When Er2Zr3Sn4 intermetallic (P21/c, #14) is calculated with r²SCAN, the compression modulus is 93 GPa.
When potassium titanium sulfide (K3TiS3) (C2/m, #12) is calculated with r²SCAN, the volumetric mass density is 2.14 g/cm3, the signed distance to the hull of all other phases (positive above) is 4 meV per atom and the cohesive energy is 3.82 eV atom⁻¹.
When TiO2(B) (C2/m) is calculated with r2SCAN+rVV10, the formation energy per atom is -3.37 eV atom⁻¹. Measurements on TiO2 (rutile, P42/mnm) find a formation enthalpy of -942 kJ/mol (298 K).
We ran r2SCANh on lutetium gallium aluminum phosphide (LuGa11Al4P16) (I-42m, #121) and found that its calculated energy band gap is 2.34 eV.
We ran r2SCAN+rVV10 on ZnGa3ON3 (P3m1) and found that its compression modulus is 188 GPa.
We ran r2SCAN+rVV10 on AgCu3In4Se8 (P1) and found that its compression modulus is 62 GPa.
We ran r²SCAN on LaYAu3 intermetallic (Cmcm, #63) and found that its compression modulus is 84 GPa.
We ran HSE06, as a correction to r2SCAN+rVV10 on a (111)-oriented surface of Rb2SiF6 (Fm-3m, #225) and found that its HSE06-calculated ionization energy (IE) is 9.27 eV and its HSE06 electron affinity is -0.53 eV.
When titanium rhenium silicide (TiReSi) (P-62m, #189) is calculated with r²SCAN, the V/N is 14.3 Å³/atom.
When Cu63In intermetallic (Fm-3m, #225) (no spin) is calculated with r²SCAN, the calculated energy band gap is 0.00 eV.
We ran r²SCAN on neodymium boride (NdB6) (Pm-3m, #221) and found that its compression modulus is 182 GPa. When it is measured, the bulk modulus is 205 GPa (single crystal, 200 K, ultrasonic).
We ran GW (G₀W₀@HSE06) on indium tin telluride (InSnTe) (R-3m, #166) (start: HSE06) and found that its calculated energy band gap is 0.30 eV.